compound	system	theory	remark	In 1s binding energy shift without final-state effects, relative to the In average in the defect-free film [eV]	initial-state In 1s core-level binding energy shift relative to the same atom in the defect-free structure [eV]
low-density amorphous InGaZnO4 (5.24 g/cm³)	In atom (bonded to 5 O; 2.44 Å from the defect) at an O vacancy holding one H (charge +1; as H on metal; the missing O was bonded to 2 In and 1 Ga; nearest metals Ga at 1.8 Å, In at 2.3 Å, In at 2.4 Å, Ga at 3.3 Å and In at 3.4 Å)	DFT-r2SCAN	not checked against measurements; a learned potential made the glass; without the cell's charged background, about 0.2 eV higher per unit of positive charge; with the core hole its sign may differ	0.50	0.59